| Crystal | Space group | System | Theory | Remark | Result |
|---|---|---|---|---|---|
| gallium monoarsenide | F4̄3m | V_Ga at the As core of the vacancy-type Frank partial, Burgers vector b = 1/3⟨111⟩, dislocation line ∥ ⟨110⟩, stacking fault plane (111), most stable core found, defect spacing along the line 16.0 Å | HSE06 on r2SCAN geometries | not checked against measurements; includes the potential of a charged line, which depends on the cell | 0/-1 charge-state transition energy at the dislocation core, referenced to the bulk valence band edge 0.52 eV; -1/-3 charge-state transition energy at the dislocation core, referenced to the bulk valence band edge 1.13 eV |
| carborundum | P6₃mc | F replacing C at an edge-type threading dislocation with an a-type Burgers vector, 4H polytype, b = 1/3⟨11-20⟩, line direction [0001], slip plane (11̄00), lowest-energy core found, defect spacing 10.1 Å along the line | DFT-r2SCAN | not checked against measurements | +1/0 charge-state transition energy at the dislocation core, referenced to the bulk valence band edge 0.88 eV; charge transition level ε(+3/+1) in the bulk, relative to the VBM 0.73 eV; charge transition level ε(+1/0) in the bulk, relative to the VBM 2.44 eV; charge transition level ε(0/-1) in the bulk, relative to the VBM 2.54 eV |
| Si | Fd-3m | Pt on Si's site at the 90° Shockley partial, Burgers vector 1/6⟨112⟩, line along ⟨110⟩, glide plane (111), core structure: glide set, with the single-period reconstruction, one defect per 15.4 Å of line | DFT-r2SCAN | not checked against measurements | charge transition level ε(+1/0) in the bulk, relative to the VBM 0.25 eV; charge transition level ε(0/-1) in the bulk, relative to the VBM 0.66 eV |